Calculated properties

Calculations on the reaction O-H* + O-Si(SiCl3)Cl2* → (O)2Si(SiCl3)Cl* + HCl (later ligand exchange; following O-H* + Si2Cl6 → O-Si(SiCl3)Cl2* + HCl; the grafted Si is bonded to one O of the surface; SiCl3 = trichlorosilyl) on OH-terminated amorphous InGaZnO<sub>4</sub> (6.9 OH/nm²) (1.16 nm² cell) with r2SCAN+rVV10 (remark: not checked against measurements; may be largely strain; one patch of a glass that a learned potential made) yield a reaction energy with products at infinite separation of 0.26 eV, a ΔE(ads. products), pre-desorption reaction energy of -0.22 eV and a product desorption energy of 0.47 eV.